Computed values

[r²SCAN+rVV10] α-cristobalite SiO2(101) surface with 4.9 single silanol groups per nm², band of the Si-O stretch of OH bonded to Ga and Si (one mode per cell) at the reacting site after the step O-H* + GaMe3 → O-GaMe2* + CH4, 1.6 nm² per periodic cell (remark: the product may have lower forms): ⟨d⟩ of the stretching bonds = 1.663 Å, interatomic force constant along the bond axis, from the Cartesian Hessian = 20.5 eV/Å²